Computed values

We ran r2SCAN+rVV10 with HSE06 band edges on an oxygen-for-chlorine substitution in alpha-BeCl₂ and found that its ZPL energy for electron capture by the 0 charge state is 5.25 eV, its Franck–Condon shift for electron capture at charge 0 is 1.60 eV, its average vibrational quantum for electron capture by a centre of charge 0 is 68 meV, its lower limit on the Huang–Rhys factor for electron capture by a center of charge 0 is 23.7, its classical energy barrier to non-radiative electron capture by the defect in charge state 0 is 2.08 eV and its luminescence peak if a centre of charge 0 captures an electron radiatively is 3.65 eV.
We ran DFT-HSE06 on the (001) surface of Cs2Al2O(PO4)2 (space group P-1) (ending in O over Cs, from the bulk band edges) and found that its ionization energy is 7.58 eV.
We ran DFT-r2SCAN on a magnesium-for-hafnium substitution neighboring a strontium-for-hafnium substitution in monoclinic HfO₂ (remark: the host may rearrange around Mg_Hf–Sr_Hf(0); the host may rearrange around Sr_Hf(0)) and found that its complex binding energy for Mg_{Hf}⁰ + Sr_{Hf}⁰ ⇌ (Mg_{Hf}-Sr_{Hf})⁰ (isolated defects minus complex) is 1.30 eV.
When a selenium vacancy defect in ordered InTe₀.₅Se₀.₅ (space group P-6m2) is calculated with r2SCAN+rVV10 with HSE06 band edges, the acceptor ionization energy (-/0) is 0.62 eV and the (-/0) charge transition level below the CBM is 0.08 eV.
When O₂Pd (space group P-3m1) is calculated with r2SCAN+rVV10, the formation energy per atom is -0.47 eV/atom.
When the (1 1 -1) surface of Ge₂MoO₆ (space group C2/c) (O-terminated, with Ge beneath) is calculated with r2SCAN+U, the average surface stress (fxx + fyy)/2 (positive in tension) is -0.5 N/m.
We ran r2SCAN with HSE06 band edges on a chromium-for-copper substitution in stannite-type Cu₂GeHgS₄ and found that its N_unpaired (q = +1) is 4 and its N_unpaired (q = 0) is 5.
When Mg(ClO3)2·2H2O (space group P21/c) is calculated with r2SCAN+rVV10, the monolayer electron affinity χ is 0.99 eV, the monolayer thickness t (top to bottom atomic plane) is 4.61 angstrom, the basal spacing of the crystal is 6.17 angstrom and the minimum interlayer atom–atom distance is 1.82 angstrom.